Q: What does LAK ΔSCF on r²SCAN geometries give for a random atom in a-InGaZnO (In:Ga:Zn = 2:3:1) (no defects introduced) (remark: not checked against measurements; a learned potential made the glass)?
A: The avg. ΔBE(Zn 2p) (4 sites bonded to 5 O, vs. mean Zn BE of the defect-free film) is 0.12 eV.

Q: What does HSE06 ΔSCF on r²SCAN geometries give for a Zn atom (neighbours O at 1.98, 2.00 and 2.01 Å; H at 1.63 Å; nearest metal Ga at 2.77 Å; 1.63 Å from the defect) at interstitial H (charge -1; as H on metal; nearest metals Zn at 1.6 Å, Ga at 1.8 Å, Ga at 2.9 Å, Zn at 3.1 Å and Zn at 3.2 Å) in amorphous Ga-Zn-O with Ga:Zn = 2:1 (remark: not checked against measurements; a learned potential made the glass; usually not the lowest form at this charge; without the cell's charged background, about 0.2 eV higher per unit of positive charge)?
A: The EB(Zn 2p) − ⟨EB(Zn 2p, defect-free film)⟩ is -0.13 eV.

Q: What does r²SCAN ΔSCF give for a Zn atom (neighbours O at 1.93, 1.95, 2.11 and 2.16 Å; nearest metal Ga at 2.98 Å; 3.5 Å from the defect) at an O vacancy (charge +2; the missing O was bonded to 1 In and 2 Ga; nearest metals Ga at 2.0 Å, In at 2.1 Å, In at 2.8 Å, Ga at 3.0 Å and Ga at 3.1 Å) in amorphous InGaZnO4 (cooled at 270 K/ps) (remark: not checked against measurements; a learned potential made the glass; without the cell's charged background, about 0.2 eV higher per unit of positive charge)?
A: The EB(Zn 2p) − ⟨EB(Zn 2p, defect-free film)⟩ is 0.95 eV.

Q: What does r²SCAN ΔSCF give for the nearest metal to an H on metal at interstitial H (charge -1) in a-InGaZnO (In:Ga:Zn = 3:1:1) (remark: not checked against measurements; a learned potential made the glass; without the cell's charged background, about 0.2 eV higher per unit of positive charge; some sites include a lasting rearrangement of the glass; most sites probably have a lower form)?
A: The Zn 2p XPS binding-energy shift from the element's average in the defect-free film (mean over 11 Zn-occupied sites) is 0.11 eV, the ΔEB(Zn 2p) relative to the Zn average in the defect-free film (minimum of 11 Zn sites) is -0.18 eV, the maximum ΔEB(Zn 2p) over 11 Zn-occupied sites, referenced to the mean for Zn in the defect-free film is 0.37 eV, the mean Zn 2p binding-energy shift of the 7 sites coordinated by 3 O and 1 H, referenced to the mean for Zn in the defect-free film is 0.04 eV and the mean Zn 2p binding-energy shift of the 4 sites coordinated by 4 O and 1 H, referenced to the mean for Zn in the defect-free film is 0.22 eV.

Q: What does PBEsol ΔSCF on r²SCAN geometries give for a pair made of a missing Zn atom and a missing S atom in zinc-blende ZnS (F-43m) (charge 0, atom: Zn with 3 S at 2.24 to 2.27 Å, 2.9 Å from the defect) (remark: such values missed their lab check, which had only other elements)?
A: The Zn 2p core-level shift relative to the perfect crystal is 0.70 eV.

Task: estimate the LAK ΔSCF on r²SCAN geometries result for a Zn atom (with a share of the trapped electrons; neighbours O at 1.89, 1.94 and 2.10 Å; nearest metal Zn at 2.44 Å; 2.51 Å from the defect) at interstitial H (charge -1; as a hydroxyl; nearest metals Zn at 2.5 Å, Ga at 2.7 Å, Zn at 2.7 Å, In at 2.9 Å and In at 2.9 Å) in amorphous In-Ga-Zn oxide (In:Ga:Zn = 2:1:3) (remark: not checked against measurements; a learned potential made the glass; it may ionize in a larger cell; metals trap two of the electrons, and in HSE06 such forms are almost never as stable as charge +1; includes a lasting rearrangement of the glass; without the cell's charged background, about 0.2 eV higher per unit of positive charge).
Answer: EB(Zn 2p) − ⟨EB(Zn 2p, defect-free film)⟩ -0.17 eV

Task: estimate the r²SCAN ΔSCF result for a Zn atom (neighbours O at 1.89, 1.99 and 2.05 Å; H at 1.64 Å; nearest metal In at 3.00 Å; 1.64 Å from the defect) at an O vacancy holding two H (charge 0; as two H on metals; the missing O was bonded to 3 In and 1 Zn; nearest metals In at 2.2 Å, Zn at 2.2 Å, In at 2.3 Å, In at 2.5 Å and Ga at 3.2 Å) in a-InGaZnO (In:Ga:Zn = 4:1:1) (remark: not checked against measurements; a learned potential made the glass).
Answer: EB(Zn 2p) − ⟨EB(Zn 2p, defect-free film)⟩ -0.35 eV

Q: What does r²SCAN ΔSCF give for a Zn atom (neighbours O at 1.88, 1.89 and 1.90 Å; nearest metal Zn at 2.80 Å; 2.51 Å from the defect) at an O vacancy (charge +2; the missing O was bonded to 2 Ga and 1 Zn; nearest metals Zn at 2.5 Å, Ga at 2.9 Å, Ga at 2.9 Å, Zn at 2.9 Å and Ga at 3.1 Å) in amorphous Ga-Zn-O with Ga:Zn = 1:1 (remark: not checked against measurements; a learned potential made the glass; includes a lasting rearrangement of the glass; without the cell's charged background, about 0.2 eV higher per unit of positive charge)?
A: The EB(Zn 2p) − ⟨EB(Zn 2p, defect-free film)⟩ is 0.93 eV.

Task: estimate the r²SCAN ΔSCF on HSE06 geometries result for a Zn atom (bonded to 5 O at 1.97 to 2.08 Å; bonded to the added O; 0.4 Å into the amorphous In3GaZn2O8 from the interface) at interstitial O (charge -2; 0.8 Å into the amorphous In3GaZn2O8 from the interface) in a stack of all-amorphous HfO₂-on-In₃GaZn₂O₈ stack (remark: atoms' shifts narrowly missed their lab check; one small model of the interface; includes a wider rearrangement of the stack).
Answer: ΔBE (Zn 2p, same atom, with defect minus without) -0.60 eV

Task: estimate the LAK ΔSCF on r²SCAN geometries result for a Zn atom (with a share of the trapped electrons; neighbours O at 1.96 and 2.00 Å; H at 2.09 Å; nearest metal Zn at 2.46 Å; 1.55 Å from the defect) at an O vacancy holding one H (charge -1; as H on metal; the missing O was bonded to 4 Zn; nearest metals Zn at 1.6 Å, Zn at 1.8 Å, Zn at 2.1 Å, Zn at 2.3 Å and Zn at 3.1 Å) in amorphous Ga-Zn oxide (Ga:Zn = 1:5) (remark: not checked against measurements; a learned potential made the glass; it may ionize in a larger cell; metals trap two of the electrons, and in HSE06 such forms are almost never as stable as charge +1; without the cell's charged background, about 0.2 eV higher per unit of positive charge).
Answer: EB(Zn 2p) − ⟨EB(Zn 2p, defect-free film)⟩ 0.01 eV

Task: estimate the r²SCAN ΔSCF result for a pair made of substitutional Zn on the Ga site and substitutional Sc on the Ga site in α-gallium nitride (charge -1, atom: Zn with 4 N at 2.02 Å, part of the defect) (remark: such values missed their lab check, which had only other elements).
Answer: ΔEB(Zn 2p) relative to Zn_Ga (q = -1) 0.05 eV, initial-state component of the Zn 2p XPS chemical shift, referenced to zinc substituting for gallium in the -1 charge state 0.10 eV and core-hole screening contribution to the Zn 2p binding-energy shift with respect to substitutional Zn_Ga with charge -1 -0.05 eV

Task: estimate the LAK ΔSCF on r²SCAN geometries result for a Zn atom (neighbours O at 1.91, 1.93, 1.93 and 2.04 Å; nearest metal In at 2.76 Å) in amorphous In-Zn-O with In:Zn = 5:1 (melt-quench model no. 4, without defects) (remark: not checked against measurements; a learned potential made the glass).
Answer: EB(Zn 2p) − ⟨EB(Zn 2p, defect-free film)⟩ -0.04 eV